Simulation summary

At the DFT (r2SCAN) level, the (112) surface of AgRu(SO4)2 (C2/m) shows a surface energy σ of 0.5 J m⁻².
At the DFT (r2SCAN) level, HfTi3 (P63/mmc, #194) shows an average volume per atom of 19 Å^3/atom.
At the r2SCAN+rVV10 level, Sc2CS (P63/mmc, #194) shows a density of 3.65 g/cc, an energy relative to competing phases of 7 meV per atom and a cohesive energy per atom of 6.37 eV per atom.
According to DFT-PBEsol, NdScSi (I4/mmm, #139) has a heat of formation of -0.6 eV per atom.
At the DFT (r2SCAN) level, the (112) surface of V4W3 (I4/mmm) shows a surface energy σ of 3.2 J m⁻².
According to r2SCAN+rVV10, Cd2NiTeO6 (P21/c, #14) has a heat of formation of -1.3 eV per atom.
At the DFT (r2SCAN) level, the (001) surface of LaVN3 (P1) shows a surface energy σ of 0.9 J m⁻².
According to DFT (r2SCAN), CaPt4Ga2(101) surface (P42/mnm, #136) has a vacuum work function of 3.8 eV.
At the hybrid DFT (HSE06) level, ZnGeAsP (I212121, #24) shows a calculated VBM–CBM gap of 1.6 eV.
At the DFT (r2SCAN) level, Ba2Pd3 (Cmce, #64) shows a heat of formation of -0.6 eV per atom.
According to DFT (r2SCAN), Cd3SeS2 (Fdd2, #43) (remark: no self-trapped carrier was found) has a hole self-trapping energy of 0.00 eV.
At the r2SCAN+rVV10 level, defect chalcopyrite ZnGa2Se4(100) surface (I-4, #82) (remark: about 0.4 eV less on a face of like energy) shows an electron affinity (semilocal DFT) of 4.58 eV and a semilocal ionization energy of 6.65 eV.
According to DFT (r2SCAN), Ti2Co3Sn2 (R3m, #160) has an average volume per atom of 15 Å^3/atom.
At the r2SCAN+U level, a neutral O vacancy in ZrTi2O6 (P1) shows a M_tot(with vacancy) − M_tot(pristine) of 2 μB.
At the DD-r2SCANH with spin-orbit coupling level, Ge3As2P (C2/m) shows an offset of the lowest direct gap above the band gap computed with DD-r²SCANH of 0.09 eV.
According to DFT (r2SCAN), Nb6RhPd(221) surface (Pm-3, #200) has a surface energy σ of 2.6 J m⁻².
At the DFT (r2SCAN) level, beta-WB(010) surface (Cmcm, #63) shows a surface energy σ of 2.6 J m⁻².
According to r2SCANh, La7ScInAl7O24 (P1, #1) has an average volume per atom of 11 Å^3/atom.
According to DFT (r2SCAN), the Na_i defect in antifluorite Mg2Ge (Fm-3m, #225) (remark: may include the filling of a band) has a binding energy (BE) of one additional Na atom of -1.00 eV and a voltage for inserting one sodium atom of -1.00 V.
At the the study of a defect in HSE06 (with r2SCAN+rVV10's lattice and size correction) level, the P_S defect in Ge4SeS3 (P-1, #2) shows a HSE06 acceptor ionisation energy of the defect, measured from the top of the valence band of 0.17 eV and a depth of the deepest CTL from the closest band edge (HSE06 hybrid functional) of 0.17 eV.
At the DFT (r2SCAN) level, NaRe3As2 (C2/m, #12) shows an average volume per atom of 18 Å^3/atom.
At the DFT (r2SCAN) level, perovskite CaRhO3(010) surface shows an energy of adsorption of OH (r²SCAN meta-GGA) of 0.59 eV, an energy of adsorption of OOH (r²SCAN meta-GGA) of 3.41 eV and a ΔEad(OH) − ΔEad(OOH) from DFT with r²SCAN of -2.819 eV.
According to RPBE, Co2Al2Si(0001) surface (P-3m1, #164) has a ΔE_O (RPBE) of -0.78 eV, a ΔE_N (RPBE) of -0.05 eV and a RPBE adsorption energy of N relative to that of O of 0.728 eV.
At the r2SCAN+rVV10 level, Mg2In6Sn (C2/m) shows a magnetization M of 0.0 μ_B/atom.
According to r2SCAN+rVV10, the (20-1) surface of Au2TlSb2 (C2/m) (slab: large) has a sulfur adsorption energy E_ads using this trial's XC functional of -0.25 eV.
At the DFT (r2SCAN) level, Y3ZnN (Pm-3m, #221) shows a magnetization M of 0.0 μ_B/atom.
According to DFT (r2SCAN), Ir3Ge2 (Cmcm, #63) has an average volume per atom of 15 Å^3/atom.
At the DFT (r2SCAN) level, B2 PtAl shows a density of 12.79 g/cc, a cohesive energy per atom of 5.62 eV per atom and a DOS at the Fermi level of 0.313 per eV per atom. In experiments on PtAl (P213), the density is 12.8 g/cm³ (X-ray).
According to DFT (r2SCAN), BaSr3Ti4O12(112) surface (I4mm, #107) has a surface energy σ of 1.2 J m⁻².
At the r2SCAN+rVV10 level, Hg4CdS5 (P3m1, #156) shows a magnetization M of 0.0 μ_B/atom.
At the DFT-PBEsol level, NiOsSb6 (C2/m, #12) shows a density of 8.39 g/cc, an energy relative to competing phases of -18 meV per atom and a DOS at the Fermi level of 0.05 per eV per atom.
According to r2SCAN, against HSE06's band edges, the N_O defect in La3Sb5O12 (I-43m, #217) has a donor ionization energy of 2.90 eV, a depth of the deepest N level of 1.60 eV and an acceptor ionisation energy (EA − EV) of 1.60 eV.